Computed values

At the HSE06 level, CaPdSi (space group Imm2, No. 44) shows a calculated E_gap of 0.00 eV.